Simulation summary

Task: estimate the CCSD(T)//ωB97X-D3(BJ) result for the gas-phase dissociation AlMe(NEt2) → Al(NEt2) + CH3 (remark: not checked against measurements).
Answer: bond dissociation energy at 0 K 1.66 eV